Calculated properties

- CoGa2 [P21/m], cadmium atom occupying a gallium lattice site (CdGa) (11-fold site), sublattice concentration 1/24: r²SCAN+SOC density of states within about 0.4 eV of the Fermi level 0.403 states/eV per atom
- Ga3BNAs3 [P1], neutral hydrogen interstitial (H_i), supercell size: 32 atoms: BEEF-vdW density of states within about 0.4 eV of the Fermi level 0.117 states/eV per atom
- TaWMo4Al2 [R-3m], neutral Al-on-Mo antisite (8-fold site), 32-atom cell: HSE density of states within about 0.4 eV of the Fermi level 0.678 states/eV per atom
- TiNi9Zn2 [P4/mmm]: vdW-DF2 density of states within about 0.4 eV of the Fermi level 1.041 states/eV per atom, spin polarisation near the Fermi level -23.63 %, largest spin moment on one atom 0.377 μB